CsIn(TeO3)BrCl (space group P-1) by HSE06 hybrid DFT -> mean atomic volume 26.5 Å³ per atom
Sr2AgInAsPH2 (space group Pmna) by HSE06 hybrid DFT -> calculated band gap E_g 1.76 eV